{"compound": "α-cristobalite SiO₂(101) slab bearing 4.9 single silanols (≡Si-OH) per square nanometer of surface", "system": "loss peak (mostly the antisymmetric Si-O stretch of O bonded to two Si) in the infrared difference spectrum (after less before, reacting groups only, field normal to the surface, 20 cm-1 line width) of the step O-SiMe3* + SiH(NMe2)3 → O-SiH(NMe2)2* + SiMe3(NMe2) (earlier: SiMe3(NMe2) binds at O-H and loses NMe2 as HNMe2), 1.6 nm² cell", "method": "r2SCAN+rVV10", "remark": "such values missed their lab check in r2SCAN+rVV10; the product may have lower forms", "harmonic wavenumber [cm^-1]": 1084}